Calculated properties

| Formula | Symmetry | Case | Method | Remark | Result |
|---|---|---|---|---|---|
| α-Al2O3 | R-3c | Cr on Al's site, charge 0, spin 3/2, about C3 symmetry, nucleus: Al with 6 O at 1.85 to 1.98 Å, 3.53 Å from the atom with the most spin, mean of 3 alike | HSE | the isotropic part lacks core polarization | aluminum-27 A-tensor principal value closest to zero 1.65 MHz; ²⁷Al principal hyperfine constant Aii (middle in magnitude) 1.69 MHz; largest-magnitude principal component of A(²⁷Al) 3.43 MHz |
| reaction [Ga(H₂O)₆]³⁺ + C₇H₅O₂⁻ ⇌ [Ga(C₇H₅O₂)(H₂O)₅]²⁺ + H₂O in aqueous solution | - | ligand, in any protonation state: benzoate | ωB97M-V/C-PCM//B3LYP-D4 with no outer waters | the same calculation in ωB97M-V/SMD missed its lab check | common logarithm of the equilibrium binding constant at 25 °C 22.1 |
| Rh2Ge | Pnma | r2SCAN structure, axes b < a < c | HSE06 + Boltzmann transport with a constant mean free path | the same calculation in r2SCAN missed its lab check | ordinary low-field Hall coefficient RH for B ∥ a at 295 K (negative for electrons) 2.21 ×10⁻¹⁰ m³/C; low-field Hall coefficient R0 for H ∥ b at T = 295 K 0.786 ×10⁻¹⁰ m³/C; low-field ordinary Hall coefficient RH at 295 K for B ∥ c -4.08 ×10⁻¹⁰ m³/C; directional mean of the ordinary Hall coefficient for ωcτ ≪ 1 at 295 K (RH < 0 for electrons) -0.361 ×10⁻¹⁰ m³/C |
| bare monoclinic WO3(001) | - | ordered monolayer of the carboxylic acid C13H26O2 (R-COOH → RCOO* + H*, R = dodecyl, H* on a surface anion) | BEEF-vdW on rev-vdW-DF2 geometries | this kind of calculation missed its lab check; at one density or more, protons moved, so the layer isn't quite the equation's product | preferred areal density based on per-molecule energy (1.84 versus 3.69) 3.69 molecules/nm² |
| Si vacancy with added 3 H near the interface of HfO2/SiO2 on Si0.75Ge0.25(001) strained to Si | - | Si₀.₇₅Ge₀.₂₅ side, 3.1 Å from interface 1, i.e. the upper (001) face of Si₀.₇₅Ge₀.₂₅ meeting SiO₂ | HISS | one site in one model; the defect moves or rebonds away from this site; an unsure charge correction; not checked against measurements | binding energy (positive if bound) relative to 3 free H atoms (Fermi level at the VBM of Si0.75Ge0.25) 8.77 eV; binding energy (positive if bound) relative to 3 free H atoms (Fermi level at mid-gap of Si0.75Ge0.25) 6.35 eV; binding energy (positive if bound) relative to 3 free H atoms (Fermi level at the CBM of Si0.75Ge0.25) 4.20 eV |
| CoSi | P213 | interstitial C, under 1 bar each of CH4 and H2, if no compound forms | r²SCAN | not checked against measurements | log₁₀ solubility of C (C/host atomic ratio) at 100 °C -67.3; log₁₀ solubility of C (C/host atomic ratio) at 400 °C -35.0; log₁₀ solubility of C (C/host atomic ratio) at 800 °C -19.7 |
| the aqueous conversion of [Zn(S2O3)(H2O)5] (octahedral, singlet, ligand bound by 1 S) to [Zn(S2O3)(H2O)4] (trigonal bipyramidal, singlet, ligand bound by 1 S) | - | balanced by liquid water; ligand, in any protonation state: thiosulfate | PBE0-D3(BJ)/SMD//B3LYP-D4 with no outer waters | not checked against measurements | ΔG° at 25 °C -2.7 kJ/mol |
| Si(100) 2×1 with both atoms of every dimer bearing one H | - | etch step (*Si)2(*SiH)SiF + HF(g) + NH3(g) → (*Si)(*SiH)SiF2 + *SiH + NH3(g) (HF breaking the Si-Si back bond, with NH3 as the proton's relay), 1.18 nm² surface cell | ωB97M-V//r2SCAN+rVV10 | r2SCAN+rVV10 missed its lab check on barriers | Ea from the adsorbed state 0.96 eV; energy of the TS referenced to the separated reactants -0.03 eV; ETS − E_products(ads) 1.19 eV |
| bulk crystalline InF₃ | R-3c | etch reaction InF3(s) + Hhfac(g) → InF2(hfac)(g) + HF(g) | r2SCAN+rVV10 | - | overall reaction energy, normalised to the number of atoms removed 2.85 eV |
| gallium monoarsenide (GaAs) | F-43m, #216 | substitutional O on the As site at the (111) intrinsic stacking fault, net charge +1, measured from its energy in the bulk on whichever side of the polar fault is lower in energy | HSE06 on r2SCAN geometries (VASP) | not checked against measurements; uncertain by about 0.005 eV from the potential step across the fault | site energy E_site in hexagonal (ABA) stacking at a distance of 0.4 Å from the central plane of the fault in the anion-face direction -0.038 eV; site energy at 2.9 Å from the fault center toward the cation face (hexagonal stacking) -0.040 eV |
| Co(tmeda)Cl₂* + Al(CH₃)₂Cl* → Co(tmeda)Cl* + Al(CH₃)₂Cl₂* on the Al/Co-terminated CoAl(110) surface | - | tmeda: tetramethylethylenediamine | r2SCAN+rVV10//rev-vdW-DF2 | the same calculation in rev-vdW-DF2 missed its lab check; the energy of spin polarization is rev-vdW-DF2's; close to its periodic image, so may depend on the cell's size; may be too high, as its change with spin is borrowed; only an estimate, as no saddle converged; the slab's lower magnetic state isn't used; further bonds break past the saddle | barrier height from the separately adsorbed reactants 0.44 eV |
| short-circuited Mo(110)/Hf₀.₅Zr₀.₅O₂(001)/Mo(110) capacitor with a polar Pca2_1 film | - | 8 cation planes thick, ordered alloy, bcc Mo strained to fit the film, abrupt single-domain model, polarization counted from cubic fluorite, with 1/2 O removed and 1/2 N added for each outermost cation at its top interface, polarized toward the top interface | TASK on r2SCAN+rVV10 geometries | not checked against measurements | shift in the top-electrode electron injection barrier, referenced to the stoichiometric interface -0.07 eV |